DFT results

AgMg3Te5Tl in P1, (001) facet; r2SCAN+rVV10; surface energy γ: 0.47 J m-2
Tl9GaTi3O12 in P1; r2SCAN meta-GGA; average volume per atom: 19.5 Å3/atom
LaO2Y in Pnma; DFT (PBEsol); density ρ: 5.07 g cm⁻³; energy relative to competing phases: 134 meV atom⁻¹; electronic DOS g(E_F): 0.16 per eV per atom
CGeTi2 MAX phase in P63/mmc, (0001) facet; r2SCAN meta-GGA; surface energy γ: 2.63 J m-2